Calculated properties

Within r2SCAN ΔSCF on r2SCAN+rVV10 geometries, a surface Ga atom (bonded to 5 O and F; 2.9 Å below the adsorbate-free surface's top heavy atom) beside reacted SiMe3Cl (split into C3H9Si (on F) and Cl (on Ga)) on fluorinated β-Ga₂O₃(010) surface carrying 2.9 terminal plus 8.7 bridging F per nm² (coverage 0.73 per nm²) (remark: its lab check passed, but had no case like this; the surface is metastable, as it has a lower form; its calibration, in a metal, may not carry over; other products may be lower) is found to have a Ga 2p3/2 binding energy (referenced to the vacuum level of the adsorbate-free surface, calibrated to one measured line) of 1124.61 eV.